formula	functional	remark	result
fcc aluminum(110) on a cubic copper(I) iodide (110) substrate	r2SCAN+rVV10 with HSE06 band edges	this method failed a lab check: a barrier's change between two metals on one substrate	barrier height ΦBn 1.86 eV; barrier height ΦBp 0.695 eV
interface between lead(111) and La-terminated lanthanum oxyorthosilicate (010) (X1 oxyorthosilicate structure)	r2SCAN+rVV10 with HSE06 band edges	-	barrier height ΦBn 2.43 eV
hexagonal cobalt(0001) on a cubic gallium phosphide (111)B substrate	r2SCAN+rVV10 with HSE06 band edges	this method failed a lab check: a barrier's change between two metals on one substrate	barrier height ΦBn 1.27 eV; barrier height ΦBp 0.945 eV
rock-salt lanthanum bismuthide (100) on a monoclinic AlGa₃N₄(010) [wurtzite (11-20)] substrate	r2SCAN+rVV10 with HSE06 band edges	this method failed a lab check: a barrier's change between two metals on one substrate	barrier height ΦBn 1.29 eV; barrier height ΦBp 2.44 eV